DFT results

Within the study of a defect (r2SCAN, along one configuration coordinate), P(O) in orthorhombic Mg3V2O8 in Cmce is found to have a full width at half height of the defect luminescence band at 300 K of 0.63 eV and a defect Huang-Rhys factor S of 17.2.

Within the study of a defect (r2SCAN, along one configuration coordinate), As(S) in cubic ordered Mg0.75Cd0.25S in P-43m is found to have a full width at half height of the defect luminescence band at 300 K of 0.40 eV and a defect Huang-Rhys factor S of 16.2.

Within the study of a defect (r2SCAN, along one configuration coordinate), Cr(Al) in monoclinic CuCdAlS3 in Cm is found to have a full width at half height of the defect luminescence band at 300 K of 0.31 eV and a defect Huang-Rhys factor S of 10.3.

Within the study of a defect (r2SCAN, along one configuration coordinate), Tl(Si) in beta-Si3N4 in P63/m is found to have a full width at half height of the defect luminescence band at 300 K of 0.63 eV and a defect Huang-Rhys factor S of 9.0.

Ti(Ag) in tetragonal AgInS2 was studied in the study of a defect (r2SCAN, along one configuration coordinate), where its full width at half height of the defect luminescence band at 300 K equals 0.30 eV and its defect Huang-Rhys factor S equals 8.9.

Within the study of a defect (r2SCAN, along one configuration coordinate), Sc on Ge's site in Ge3N4 in P31c is found to have a full width at half height of the defect luminescence band at 300 K of 0.54 eV and a defect Huang-Rhys factor S of 11.0.

Ru on Nb's site in LiNb3O8 in P21/c was studied in the study of a defect (r2SCAN, along one configuration coordinate), where its full width at half height of the defect luminescence band at 300 K equals 0.58 eV and its defect Huang-Rhys factor S equals 6.8.

Within the study of a defect (r2SCAN, along one configuration coordinate), Si(N) in monoclinic ordered Sc0.25Al0.75N in Cm is found to have a full width at half height of the defect luminescence band at 300 K of 0.53 eV and a defect Huang-Rhys factor S of 8.4.

Be(C) in monoclinic C6H12O in Pc was studied in the study of a defect (r2SCAN+rVV10, along one configuration coordinate), where its full width at half height of the defect luminescence band at 300 K equals 0.80 eV and its defect Huang-Rhys factor S equals 11.9.

Within the study of a defect (r2SCAN+rVV10, along one configuration coordinate), As(O) in dry ice (CO2) (remark: relaxed again to a volume 8% smaller than its try's) is found to have a full width at half height of the defect luminescence band at 300 K of 0.70 eV and a defect Huang-Rhys factor S of 11.6.

P(O) in monoclinic Ca3Si2O7 in P21/c was studied in the study of a defect (r2SCAN, along one configuration coordinate), where its full width at half height of the defect luminescence band at 300 K equals 0.65 eV and its defect Huang-Rhys factor S equals 15.3.

Within the study of a defect (r2SCAN, along one configuration coordinate), Zn(Y) in tetragonal YOF is found to have a full width at half height of the defect luminescence band at 300 K of 0.73 eV and a defect Huang-Rhys factor S of 16.5.

Po(Ti) in tetragonal ordered Hf0.75Ti0.25O2 in I-42m was studied in the study of a defect (r2SCAN, along one configuration coordinate), where its full width at half height of the defect luminescence band at 300 K equals 0.62 eV and its defect Huang-Rhys factor S equals 11.3.

Cu(In) in cubic ordered In0.25Al0.75P in P-43m was studied in the study of a defect (r2SCAN, along one configuration coordinate), where its full width at half height of the defect luminescence band at 300 K equals 0.24 eV and its defect Huang-Rhys factor S equals 5.0.

As on S's site in HgCd3S4 in P-43m was studied in the study of a defect (r2SCAN+rVV10, along one configuration coordinate), where its full width at half height of the defect luminescence band at 300 K equals 0.32 eV and its defect Huang-Rhys factor S equals 16.0.

C on N's site in Hf2(CN2)N2 in P-3m1 was studied in the study of a defect (r2SCAN, along one configuration coordinate), where its full width at half height of the defect luminescence band at 300 K equals 0.50 eV and its defect Huang-Rhys factor S equals 7.6.

Cu(Cd) in tetragonal ordered CdTe0.5Se0.5 in P-4m2 was studied in the study of a defect (r2SCAN+rVV10, along one configuration coordinate), where its full width at half height of the defect luminescence band at 300 K equals 0.21 eV.

Ge(S) in monoclinic Cu2Al2Se3S in C2 was studied in the study of a defect (r2SCAN, along one configuration coordinate), where its full width at half height of the defect luminescence band at 300 K equals 0.25 eV and its defect Huang-Rhys factor S equals 5.9.

Ge(P) in tetragonal MgBeSi2P4 in I-4 was studied in the study of a defect (r2SCAN, along one configuration coordinate), where its full width at half height of the defect luminescence band at 300 K equals 0.30 eV and its defect Huang-Rhys factor S equals 7.0.

Mn(In) in rhombohedral ZnInAsSe in R3m was studied in the study of a defect (r2SCAN+rVV10, along one configuration coordinate), where its full width at half height of the defect luminescence band at 300 K equals 0.23 eV and its defect Huang-Rhys factor S equals 8.7.

Within the study of a defect (r2SCAN+rVV10, along one configuration coordinate), Bi on Te's site in Mg3HgTe4 in P-43m is found to have a full width at half height of the defect luminescence band at 300 K of 0.33 eV and a defect Huang-Rhys factor S of 14.2.

Within the study of a defect (r2SCAN, along one configuration coordinate), Ag(In) in brownmillerite-type Sr2In2O5 is found to have a full width at half height of the defect luminescence band at 300 K of 0.52 eV and a defect Huang-Rhys factor S of 12.9.

Within the study of a defect (r2SCAN, along one configuration coordinate), P on O's site in Li2O in Pnma is found to have a full width at half height of the defect luminescence band at 300 K of 0.70 eV and a defect Huang-Rhys factor S of 14.2.

Hg(Al) in monoclinic ordered Ga0.125Al0.875N in Cm was studied in the study of a defect (r2SCAN, along one configuration coordinate), where its full width at half height of the defect luminescence band at 300 K equals 0.47 eV and its defect Huang-Rhys factor S equals 6.4.

Within the study of a defect (r2SCAN, along one configuration coordinate), Ga(Se) in orthorhombic YNbO2(SeO3)2 in Cmce is found to have a full width at half height of the defect luminescence band at 300 K of 0.50 eV and a defect Huang-Rhys factor S of 8.6.

Within the study of a defect (r2SCAN+rVV10, along one configuration coordinate), Y(Ge) in orthorhombic Ge4Se9 in Pca21 is found to have a full width at half height of the defect luminescence band at 300 K of 0.23 eV and a defect Huang-Rhys factor S of 7.7.

Within the study of a defect (r2SCAN, along one configuration coordinate), Li(Ga) in cubic ordered Ga0.25Al0.75P in P-43m is found to have a full width at half height of the defect luminescence band at 300 K of 0.33 eV and a defect Huang-Rhys factor S of 7.9.

Within the study of a defect (r2SCAN, along one configuration coordinate), Cr(Al) in triclinic Al17O21N3 in P1 is found to have a full width at half height of the defect luminescence band at 300 K of 0.74 eV and a defect Huang-Rhys factor S of 10.9.

Tl on Mg's site in MgCd3S4 in P-43m was studied in the study of a defect (r2SCAN+rVV10, along one configuration coordinate), where its full width at half height of the defect luminescence band at 300 K equals 0.44 eV and its defect Huang-Rhys factor S equals 22.1.

As(O) in polar orthorhombic ZrO2 was studied in the study of a defect (r2SCAN, along one configuration coordinate), where its full width at half height of the defect luminescence band at 300 K equals 0.57 eV and its defect Huang-Rhys factor S equals 14.0.

Within the study of a defect (r2SCAN, along one configuration coordinate), Cr(P) in monoclinic LaP7 in P21/c is found to have a full width at half height of the defect luminescence band at 300 K of 0.33 eV and a defect Huang-Rhys factor S of 27.2.

Sc on Ti's site in BaSr3Ti4O12 in I4mm was studied in the study of a defect (r2SCAN, along one configuration coordinate), where its full width at half height of the defect luminescence band at 300 K equals 0.59 eV and its defect Huang-Rhys factor S equals 14.1.